Calculated properties

Crystal; Space group; Case; Method; Surface energy σ [J/m²]
Ce2BiN2; I4/mmm; (001) slab; r2SCAN; 0.9
BaIn2SiSe6; I422; (110) slab; r²SCAN+rVV10; 0.3
BaCuSi; P2_13; (210) slab; r2SCAN; 0.7
CaScPd2; Fm-3m; (331) slab; r²SCAN+rVV10; 1.2
ThNi3Al2; Cmmm; (130) slab, ISPIN = 1; r²SCAN+rVV10; 2.0
AgTi2TaS6; R-3; (0001) slab, terminated at a different atomic plane; r²SCAN+rVV10; 0.5
Na2Cd3Cl8; R-3m; (11-23) slab; r²SCAN+rVV10; 0.3
Li3Te2; P4/nmm; (001) slab; r2SCAN; 0.2
Th2SbN2; I4/mmm; (001) surface; r²SCAN+rVV10; 1.2
Ti2IrCuSn2; I-42d; (110) slab; r2SCAN; 1.8
NiBi3; Pnma; (001) slab, ISPIN = 1; r²SCAN+rVV10; 0.3
Cr2N; P-31m; (11-21) slab, terminated at a different atomic plane; r2SCAN; 1.7
YH; P4_2/mmc; (101) slab; r²SCAN+rVV10; 1.1
CsPaO3; Pm-3m; (210) slab; r²SCAN+rVV10; 1.1
K3ScAs2; Ibam; (100) slab; r²SCAN+rVV10; 0.3
Ca3SbO; Pm-3m; (211) surface; PBE; 0.3
Nb2WTc; Fm-3m; (331) slab; r²SCAN+rVV10; 3.5
DyNiGe2; Cmcm; (111) slab, ISPIN = 1; r2SCAN; 1.2
CeAuSb; P63/mmc; (10-12) surface; r²SCAN+rVV10; 0.8
BaGa2Te4; P4/nbm; (111) slab; r²SCAN+rVV10; 0.4
Ir2CuAl; Fm-3m; (110) surface; r2SCAN; 2.2
Ir2Be; I4/mmm; (110) surface; PBE; 2.4
LaAlSi; P-6m2; (10-11) slab; r2SCAN; 1.0
Nb3B2; P4/mbm; (110) slab; PBE; 3.3